Computed values

Q: What does transition-state theory on r²SCAN+rVV10 give for the ligand transfer F* + Ga(CH3)3 → CH3* + GaF(CH3)2, which hands CH3 to a top Si atom (originally bonded to 3 O and 1 F) on a-SiO₂ with an areal fluorine density of 4.1×10¹⁴ cm⁻² (lateral cell area of 1.45 nm²) (remark: this method missed its lab check on barriers; one patch of a glass that a learned potential made; the surface is metastable, as it has a lower form)?
A: The log10 of the rate of crossing the barrier in s⁻¹ (from the gas at 1 Torr, per free site, 150 °C) is -10.5, the log10 of the rate of crossing the barrier in s⁻¹ (from the gas at 1 Torr, per free site, 250 °C) is -8.7, the log10 of the rate of crossing the barrier in s⁻¹ (from the gas at 1 Torr, per free site, 350 °C) is -7.5, the log10 of the rate constant of crossing the barrier in s⁻¹ (from the adsorbed state, 150 °C) is -5.5, the log10 of the rate constant of crossing the barrier in s⁻¹ (from the adsorbed state, 250 °C) is -2.5 and the log10 of the rate constant of crossing the barrier in s⁻¹ (from the adsorbed state, 350 °C) is -0.4.

Q: What does transition-state theory on rev-vdW-DF2//r²SCAN+rVV10 give for the reaction Si2Cl6(g) → Si2Cl5* + Cl* (dissociative adsorption) at two bonded surface atoms (bare Ge and bare Ge) on otherwise H-terminated Ge(110) (1.36 nm² slab cell) (remark: r2SCAN+rVV10 missed its lab check on barriers)?
A: The log10 of the rate of crossing the barrier in s⁻¹ (from the gas at 1 Torr, per free site, 300 °C) is -2.0, the log10 of the rate of crossing the barrier in s⁻¹ (from the gas at 1 Torr, per free site, 400 °C) is -1.7, the log10 of the rate of crossing the barrier in s⁻¹ (from the gas at 1 Torr, per free site, 500 °C) is -1.4, the log10 of the rate constant of crossing the barrier in s⁻¹ (from the adsorbed state, 300 °C) is 7.0, the log10 of the rate constant of crossing the barrier in s⁻¹ (from the adsorbed state, 400 °C) is 7.7 and the log10 of the rate constant of crossing the barrier in s⁻¹ (from the adsorbed state, 500 °C) is 8.3.

Task: estimate the transition-state theory on r²SCAN+rVV10 result for the etch step (*Si)SiF3 + Cl(g) → *Si• + SiClF3(g) (Cl• breaking the last Si-Si back bond; once the site has reacted with 2 F2) on Si(111), with one F on each top Si atom (1.15 nm² cell) (remark: this method missed its lab check on barriers; an adsorbed atom starts beneath the surface; semilocal DFT tends to lower or remove radicals' barriers; without the halogen atom's spin-orbit coupling).
Answer: log10 of the rate of crossing the barrier in s⁻¹ (from the gas at 1 Torr, per free site, 25 °C) 4.3, log10 of the rate of crossing the barrier in s⁻¹ (from the gas at 1 Torr, per free site, 250 °C) 4.4 and log10 of the rate of crossing the barrier in s⁻¹ (from the gas at 1 Torr, per free site, 600 °C) 4.4